Calculated properties

| Compound | Theory | Result |
|---|---|---|
| Pnma SrCO3(101) on Fm-3m BaS(100) | r2SCAN+rVV10 | work of separation 0.458 J/m²; shortest distance across 2.65 Å; interface dipole -0.384 eV |
| Im3̄m Mo (110)/I4₁/amd ScPO₄ (110) | r2SCAN+rVV10 | shortest distance across 2.16 Å; interface dipole 0.303 eV |